At the MS-PBEl level, Al substituting for Ge (site 1 of 2) in ScGe2BiTe5 (space group R3m) (12.5% Al) shows a density of states within about 0.4 eV of the Fermi level of 0.334 states/eV per atom.